[binary-encounter-Bethe (BEB) theory on Hartree-Fock orbitals with an ωB97M-V threshold] gaseous PtH2, name: platinum dihydride (remark: not checked against measurements; Hartree-Fock's electronic state may differ from DFT's): k_ion (Maxwellian electrons, kBT = 2 eV) = 2.8e-16 m³/s, k_ion (Maxwellian electrons, kBT = 3 eV) = 2.1e-15 m³/s, k_ion (Maxwellian electrons, kBT = 5 eV) = 1.2e-14 m³/s, k_ion (Maxwellian electrons, kBT = 10 eV) = 5.8e-14 m³/s